thermal atomic layer deposition of ruthenium on Ru(0001) using sequential pulses of bis(ethylcyclopentadienyl)ruthenium, CH3CH2I and H2 (doses: 10 Pa for 2 s then 100 Pa for 10 s then 100 Pa for 10 s, with 5 s purges) was studied in a mean-field microkinetic model on optB88-vdW//rev-vdW-DF2 (worse than guessing on published processes) (remark: this model missed its lab check; the model has no sink for the precursor's carbon, so any that stays limits growth; no growth of Ru, with solid C favoured; that may be false, as this functional puts deposition too far uphill), where its net Ru growth per cycle (100 °C) equals 0.00 atoms/nm², its net Ru growth per cycle (200 °C) equals 0.00 atoms/nm², its net Ru growth per cycle (300 °C) equals 0.016 atoms/nm² and its net Ru growth per cycle (400 °C) equals 0.039 atoms/nm².